First-principles data

[r²SCAN] AlB2 (P6/mmm), Cu_Al, 1 in every 8 substituted: density of states N(E) averaged over approximately EF ± 0.4 eV = 0.114 states/eV per atom
[mBEEF] Ta3WO6 (R3), Zr_Ta (site 3 of 3), 1 in every 12 substituted (remark: doubtful: it includes the strain energy of another functional's geometry): energy of substitution = -2.7 eV
[HSE12s] RhNiZn2 (P4/mmm): density of states N(E) averaged over approximately EF ± 0.4 eV = 0.249 states/eV per atom
[PET-MAD-S 1.6 (machine-learned potential)] Ba2PdZn3Ga4 (P-4m2), neutral Pd_Zn (4-fold site), vs. pure elements, 30 atoms/cell: defect formation enthalpy ΔHf = -0.8 eV
[r²SCAN] AgCu9(100) slab (Cmmm), 5.5-Å-thick slab: avg. NN distance rNN = 2.495 Å, separation of the film's two opposite outermost atomic planes = 3.917 Å, shortest interatomic distance = 2.436 Å
[r²SCAN] LaRhSn2 (Cmcm): average volume per atom = 25 Å³/atom
[r²SCAN] ScNi8P2(001) slab (C2/m), 6.7-Å-thick slab: density of states N(E) averaged over approximately EF ± 0.2 eV = 0.610 states/eV per atom
[PBEsol] LaCu2O4 (I4_1/a), Hg_Cu, 1 in every 8 substituted: density of states N(E) averaged over approximately EF ± 0.4 eV = 0.349 states/eV per atom, spin polarisation in the vicinity of the Fermi level = 9.87 %, total magnetic moment per cell = 2.726 μB, largest local spin magnetic moment μ_spin = 0.369 μB
[PBEsol] CuAuO2(10-10) slab (P6_3/mmc), 5.2-Å-thick slab: density of states N(E) averaged over approximately EF ± 0.2 eV = 0.608 states/eV per atom, largest local spin magnetic moment μ_spin = 0.000 μB
[HSE06] Ga6AlP6As (R3m), neutral Ga vacancy (site 4 of 6), 42-atom cell, from the pure elements (remark: doubtful: it includes the strain energy of another functional's geometry): defect formation enthalpy ΔHf = 4.2 eV
[PBEsol] GdNiBi (F-43m), neutral Ni interstitial, 24-atom cell: total magnetic moment per cell = 56.07 μB, largest local spin magnetic moment μ_spin = 6.967 μB
[PBEsol] Ag4Al7 (P1), Mg_Ag (site 2 of 4), 1 in every 12 substituted: energy of substitution = 0.0 eV